Within r2SCAN meta-GGA, Sn substituting for Ge in MgAg2GeS4 (space group Pmn2_1) (1/4 substitution) is found to have a substitution energy of -0.07 eV. Within GGA-PBEsol, Hf substituting for Y in YPtSi (space group Pnma) (1/8 substitution) is found to have a substitution energy of 0.64 eV. Within HSE06 hybrid DFT, Ag substituting for Cu in Rh4CuZnGa2 (space group P4/mmm) (1 in 4) is found to have a substitution energy of 1.07 eV. Al substituting for In (site 4 of 4) in CdIn4P4S (space group R3m) (1/16 substitution) was studied in r2SCAN+D3(BJ)-ATM, where its substitution energy equals -0.63 eV. Cu substituting for Ir in W3Mo3RuIr (space group R3) (1/4 substitution) was studied in r2SCAN meta-GGA, where its substitution energy equals 1.24 eV. Co substituting for Hg in Cu2HgSnTe4 (space group I-42m) (1/4 substitution) was studied in MACE-MPA-0 (machine-learned potential), where its substitution energy equals 0.74 eV. Within HSE06 hybrid DFT, Se substituting for S (6-fold site) in BaMg2S3 (space group Immm) (1 in 27) is found to have a substitution energy of 0.25 eV. Within r2SCAN meta-GGA, Cu substituting for Pt (next to 2 Pt, 4 Si, 4 Ti and 2 Zr) in ZrTiPt2Si2 (space group Pmc2_1) (1/8 substitution) is found to have a substitution energy of 1.65 eV. Within rVV10, Bi substituting for Se (next to 3 Ta) in HfTaS2Se2 (space group Cm) (1/12 substitution) is found to have a substitution energy of 2.01 eV. Cd substituting for Ca in Sr2CaCu2 (space group P4/mbm) (1/6 substitution) was studied in HSE06 hybrid DFT, where its substitution energy equals -0.34 eV. Sn substituting for Al (site 2 of 2) in In3Al2Sb5 (space group R3m) (1/8 substitution) was studied in HSE06 hybrid DFT, where its substitution energy equals 1.09 eV. Within GGA-PBEsol, Sc substituting for Nb (8-fold site) in pentaniobium trisilicide (Nb5Si3) (space group P6_3/mcm) (1/20 substitution) is found to have a substitution energy of 0.33 eV. Within PET-OMat-S (machine-learned potential), Mo substituting for Fe in iron monoboride (FeB) (space group Cmcm) (1/12 substitution) is found to have a substitution energy of 0.51 eV. Te substituting for S in CdZnSSe (space group P-4m2) (1/8 substitution) was studied in rSCAN (remark: doubtful: it includes the strain energy of another functional's geometry), where its substitution energy equals 0.88 eV. Au substituting for Pt in Ba4PtPd2 (space group I-42d) (1/4 substitution) was studied in vdW-DF-cx (remark: doubtful: it includes the strain energy of another functional's geometry), where its substitution energy equals 0.21 eV. P substituting for Se (site 1 of 3) in Cd4Hg2S3Se3 (space group Pmm2) (1 in 6) was studied in DFT-LDA, where its substitution energy equals 1.97 eV.